First-principles data

LuGa2AlSe6 [R3] by r2SCAN+rVV10 (remark: doubtful: it includes the strain energy of another functional's geometry) => energy of formation -0.95 eV/atom
In4PN3 [P-43m] by r²SCAN => energy of formation -0.05 eV/atom